At the RPBE ΔSCF on r2SCAN+rVV10 geometries level, an N atom (bonded to 4 Mo of the surface) of adsorbed atomic N on Mo(110), with half a layer of O in threefold hollows (2×1) (coverage 0.89 per nm²) shows an E$_B$(N 1s) (E$_F$ = 0, calibrated to one experimental line) of 397.01 eV.

According to r2SCAN ΔSCF on r2SCAN+rVV10 geometries, an N atom (bonded to 2 H, and to Ti of the surface) of intact adsorbed NH2 on TiN(111), with a full layer of O in the places of the next N, and H on one O in three (coverage 1.08 per nm²) (remark: its lab check passed, but had no case like this; an idealized termination; at best metastable, as a reacted form is lower; a bond of the surface opens; the hole is probably overscreened in this small cell) has an E$_B$(N 1s) (E$_F$ = 0, calibrated to one experimental line) of 398.92 eV, a XPS chemical shift of N 1s from the substrate component of 1.71 eV and a screening component of the substrate-referenced nitrogen 1s binding-energy shift of 1.66 eV.

According to PBEsol ΔSCF on r2SCAN+rVV10 geometries, an N atom (in a molecule with no bond to the surface; bonded to 2 C and Zr; one of 3 alike) of intact adsorbed ZrCp(NMe2)3 on amorphous SiO$_2$ surface with OH at an areal density of 4.1 nm⁻² (surface concentration Γ = 0.69 nm⁻²) (remark: its lab check passed, but had no case like this; one small patch, and a learned potential made the glass; the surface is metastable, as it has a lower form; at best metastable, as a reacted form is lower) has a binding energy E$_b$ of the nitrogen 1s level with respect to the vacuum level of the surface without adsorbates (calibrated to one measured line) of 403.60 eV.

At the r2SCAN ΔSCF on r2SCAN+rVV10 geometries level, an N atom (bonded to 3 C; one of 2 alike) of intact adsorbed 1,3-dimethylimidazol-2-ylidene on amorphous Al$_2$O$_3$ surface with OH at an areal density of 7.2 nm⁻² (surface concentration Γ = 0.90 nm⁻²) (remark: one small patch, and a learned potential made the glass; the surface is metastable, as it has a lower form) shows a binding energy E$_b$ of the nitrogen 1s level with respect to the vacuum level of the surface without adsorbates (calibrated to one measured line) of 406.71 eV.

At the PBEsol ΔSCF on r2SCAN+rVV10 geometries level, a surface N atom (bonded to H and 3 Al; level with the adsorbate-free surface's top heavy atom) beside reacted HBr (split into Br (on Al) and H (on N)) on clean (10$\bar{1}$0)-oriented AlN surface (surface concentration Γ = 1.08 nm⁻²) (remark: its lab check passed, but had no case like this; other products may be lower) shows a binding energy E$_b$ of the nitrogen 1s level with respect to the vacuum level of the surface without adsorbates (calibrated to one measured line) of 402.37 eV and a XPS chemical shift of N 1s from the substrate component of 1.02 eV.

At the r2SCAN ΔSCF on r2SCAN+rVV10 geometries level, an N atom (bonded to 2 C and Al, and to Ru of the surface; one of 2 alike) of intact adsorbed Al(NMe2)3 on bare RuAl(110) (coverage 1.00 per nm²) (remark: its lab check passed, but had no case like this) shows an E$_B$(N 1s) (E$_F$ = 0, calibrated to one experimental line) of 398.56 eV.

At the r2SCAN ΔSCF on r2SCAN+rVV10 geometries level, an N atom (bonded to 2 C and Si, and to Ru of the surface) of intact adsorbed SiMe3(NEt2) on pristine ruthenium (0001) substrate (surface concentration Γ = 0.99 nm⁻²) (remark: its lab check passed, but had no case like this) shows an E$_B$(N 1s) (E$_F$ = 0, calibrated to one experimental line) of 399.08 eV.

At the PBEsol ΔSCF on r2SCAN+rVV10 geometries level, an N atom (in C9H24HfN3; bonded to 2 C and Hf, and to Ge of the surface; one of 2 alike) of the adsorbed product of the step Hf(NEtMe)4 → Hf(NEtMe)3* + NEtMe* on bare Ge(100) in the p(2×2) buckled-dimer reconstruction (surface concentration Γ = 0.78 nm⁻²) (remark: its lab check passed, but had no case like this; the product may have lower forms) shows a binding energy E$_b$ of the nitrogen 1s level with respect to the vacuum level of the surface without adsorbates (calibrated to one measured line) of 403.71 eV.

At the PBEsol ΔSCF on r2SCAN+rVV10 geometries level, an N atom (in C8H23HfN4; bonded to 2 C and Hf, and to W of the surface; one of 3 alike) of reacted Hf(NMe2)4 (split into C8H23HfN4 (on W) and H (on W)) on bare W(110) (coverage 0.88 per nm²) (remark: its lab check passed, but had no case like this; other products may be lower) shows an E$_B$(N 1s) (E$_F$ = 0, calibrated to one experimental line) of 398.99 eV.

According to r2SCAN ΔSCF on r2SCAN+rVV10 geometries, an N atom (bonded to 2 C and Ti, and to Si of the surface) of intact adsorbed Ti(NMe2)4 on amorphous Si3N4 with 4.3 NH2 and 4.3 NH per nm² (coverage 0.86 per nm²) (remark: its lab check passed, but had no case like this; one small patch, and a learned potential made the glass; the surface is metastable, as it has a lower form; partly dissociated, with a bond stretched by over 18%; a bond of the surface opens) has a binding energy E$_b$ of the nitrogen 1s level with respect to the vacuum level of the surface without adsorbates (calibrated to one measured line) of 403.42 eV, a XPS chemical shift of N 1s from the substrate component of 2.40 eV, a N 1s core-level shift excluding final-state screening, relative to the same line of the substrate of 2.31 eV and a screening component of the substrate-referenced nitrogen 1s binding-energy shift of 0.09 eV.

According to r2SCAN ΔSCF on r2SCAN+rVV10 geometries, an N atom (in C2H6N; bonded to 2 C, and to Ga of the surface) of the adsorbed product of the step SiMe3(NMe2) → SiMe3* + NMe2* on clean (10$\bar{1}$0)-oriented GaN surface (surface concentration Γ = 1.01 nm⁻²) (remark: its lab check passed, but had no case like this; the product may have lower forms) has a binding energy E$_b$ of the nitrogen 1s level with respect to the vacuum level of the surface without adsorbates (calibrated to one measured line) of 402.27 eV, a XPS chemical shift of N 1s from the substrate component of 0.48 eV, a N 1s core-level shift excluding final-state screening, relative to the same line of the substrate of -0.66 eV and a screening component of the substrate-referenced nitrogen 1s binding-energy shift of 1.14 eV.

According to r2SCAN ΔSCF on r2SCAN+rVV10 geometries, an N atom (in C2H6N; bonded to 2 C, and to In of the surface) of the adsorbed product of the step Hf(NMe2)4 → Hf(NMe2)3* + NMe2* on clean (110)-oriented InP surface (surface concentration Γ = 0.68 nm⁻²) (remark: its lab check passed, but had no case like this; the product may have lower forms) has a binding energy E$_b$ of the nitrogen 1s level with respect to the vacuum level of the surface without adsorbates (calibrated to one measured line) of 401.85 eV.

According to RPBE ΔSCF on r2SCAN+rVV10 geometries, an N atom (bonded to 3 Rh of the surface) of adsorbed atomic N on bare Rh(111) (coverage 1.01 per nm²) has an E$_B$(N 1s) (E$_F$ = 0, calibrated to one experimental line) of 397.45 eV.

According to HSE06 ΔSCF on r2SCAN+rVV10 geometries, an N atom (in C6H18HfN3; bonded to 2 C and Hf; accepting an H bond from O; one of 3 alike) of the adsorbed product of the step O-H* + Hf(NMe2)4 → O-Hf(NMe2)3* + HNMe2 on GaAs(110) with one OH on each surface Ga atom and one H on each surface As atom (surface concentration Γ = 0.74 nm⁻²) (remark: its lab check passed, but had no case like this; the surface is metastable, as it has a lower form; the product may have lower forms) has a binding energy E$_b$ of the nitrogen 1s level with respect to the vacuum level of the surface without adsorbates (calibrated to one measured line) of 402.44 eV.

According to HSE06 ΔSCF on r2SCAN+rVV10 geometries, an N atom (bonded to 2 C and Sn) of intact adsorbed Sn(NMe2)4 on bare amorphous InGaZnO4 (coverage 0.86 per nm²) (remark: its lab check passed, but had no case like this; one small patch, and a learned potential made the glass) has a binding energy E$_b$ of the nitrogen 1s level with respect to the vacuum level of the surface without adsorbates (calibrated to one measured line) of 403.73 eV.

According to PBEsol ΔSCF on r2SCAN+rVV10 geometries, an N atom (bonded to N, and to Ir of the surface) of intact adsorbed N2O on Ir(111) with a quarter monolayer of O adsorbed at fcc hollows in a (2×2) pattern (surface concentration Γ = 0.98 nm⁻²) (remark: at best metastable, as a reacted form is lower) has an E$_B$(N 1s) (E$_F$ = 0, calibrated to one experimental line) of 400.65 eV.